Simulation summary

[r2SCAN+rVV10] a bilayer of SnSSe (S-Sn-Se from the bottom) on ZrS2 with its upper layer shifted 5/6 of the cell's long diagonal from AbC CbA stacking, sites lettered from the bottom, anions in capitals, strained to a common lattice, AbC AcB is at 1/3 (remark: not checked against measurements): E_tot − E_tot(AbC AcB stacking) = 48.53 meV per unit cell, distance from the top atomic plane of the lower layer to the bottom atomic plane of the upper layer = 3.395 angstrom, potential step (top vacuum minus bottom vacuum) = 350.8 mV
[DFT-LDA] PtSSe (Se-Pt-S from the bottom) on ZrS2 bilayer midway between AbC AcB and AbC BaC stacking, site order bottom to top, uppercase = anion, coherently strained layers (remark: not checked against measurements): E_tot − E_tot(AbC AcB stacking) = 26.09 meV per unit cell, distance from the top atomic plane of the lower layer to the bottom atomic plane of the upper layer = 2.979 angstrom, potential step (top vacuum minus bottom vacuum) = -608.0 mV
[rev-vdW-DF2] HfSSe/ZrS2 heterobilayer (top/bottom) in AbC/BaC stacking, upper layer S-Hf-Se bottom to top, site order bottom to top, uppercase = anion, coherently strained layers (remark: not checked against measurements; sensitive to the choice of valence shells): E_tot − E_tot(AbC AcB stacking) = 1.31 meV per unit cell, distance from the top atomic plane of the lower layer to the bottom atomic plane of the upper layer = 3.008 angstrom
[DFT-LDA] anti-aligned MgBr2 bilayer with a lateral offset midway between those of AbC AcB and AbC BaC stacking, site letters run upward through the stack, cations lowercase and anions uppercase (remark: not checked against measurements): E_tot − E_tot(AbC AcB stacking) = 10.23 meV per unit cell, distance from the top atomic plane of the lower layer to the bottom atomic plane of the upper layer = 3.259 angstrom
[optB86b-vdW] PtSSe (Se-Pt-S from the bottom) on PtS2 bilayer midway between AbC AcB and AbC BaC stacking, site order bottom to top, uppercase = anion, coherently strained layers (remark: not checked against measurements; sensitive to the choice of valence shells): E_tot − E_tot(AbC AcB stacking) = 31.50 meV per unit cell, distance from the top atomic plane of the lower layer to the bottom atomic plane of the upper layer = 3.019 angstrom
[rev-vdW-DF2] HfSSe (S-Hf-Se from the bottom) on HfS2 bilayer midway between AbC AcB and AbC BaC stacking, site order bottom to top, uppercase = anion, coherently strained layers (remark: not checked against measurements; sensitive to the choice of valence shells): E_tot − E_tot(AbC AcB stacking) = 11.14 meV per unit cell, distance from the top atomic plane of the lower layer to the bottom atomic plane of the upper layer = 3.104 angstrom